DFT results

[r2SCAN meta-GGA] Ga3La3Pt8 (space group No. 12): resistivity times mean free path along worst axis = 39.8 ×10⁻¹⁶ Ω m²
[r2SCAN meta-GGA] Mg5GaSn4 (space group P4/mmm): resistivity times mean free path along worst axis = 14.7 ×10⁻¹⁶ Ω m²
[r2SCAN meta-GGA] Ba2Cd3In (space group No. 8): resistivity times mean free path along worst axis = 40.5 ×10⁻¹⁶ Ω m²
[r2SCAN+rVV10] Bi4GaIn6 (space group No. 187): resistivity times mean free path along worst axis = 27.5 ×10⁻¹⁶ Ω m²
[r2SCAN meta-GGA] AlAu8In2 (space group No. 12): resistivity times mean free path along worst axis = 15.3 ×10⁻¹⁶ Ω m²
[r2SCAN meta-GGA] Ga3GeLa2Ni4 (space group No. 115): resistivity times mean free path along worst axis = 28.0 ×10⁻¹⁶ Ω m²
[r2SCAN meta-GGA] YNi6Si4 (space group P-6m2): resistivity times mean free path along worst axis = 20.6 ×10⁻¹⁶ Ω m²
[r2SCAN meta-GGA] InPd12Zn3 (space group No. 123): resistivity times mean free path along worst axis = 12.2 ×10⁻¹⁶ Ω m²
[r2SCAN meta-GGA] Al3Mn4 (space group No. 12): resistivity times mean free path along worst axis = 24.7 ×10⁻¹⁶ Ω m²
[r2SCAN meta-GGA] Au3BaIn2 (space group No. 63): resistivity times mean free path along worst axis = 26.4 ×10⁻¹⁶ Ω m²
[r2SCAN meta-GGA] Sc6Fe2In (space group Immm): resistivity times mean free path along worst axis = 61.9 ×10⁻¹⁶ Ω m², spin polarisation of current = 29 %
[r2SCAN meta-GGA] C2InMn4Zn (space group No. 187): resistivity times mean free path along worst axis = 29.7 ×10⁻¹⁶ Ω m²
[r2SCAN meta-GGA] In4Rh5Ti (space group No. 123): resistivity times mean free path along worst axis = 20.4 ×10⁻¹⁶ Ω m²
[r2SCAN meta-GGA] Ag2CaInZn (space group No. 44): resistivity times mean free path along worst axis = 13.1 ×10⁻¹⁶ Ω m²
[r2SCAN+rVV10] AsNi2S2 (space group No. 194): resistivity times mean free path along worst axis = 36.9 ×10⁻¹⁶ Ω m²
[r2SCAN meta-GGA] PtTaV2 (space group No. 40): resistivity times mean free path along worst axis = 22.4 ×10⁻¹⁶ Ω m²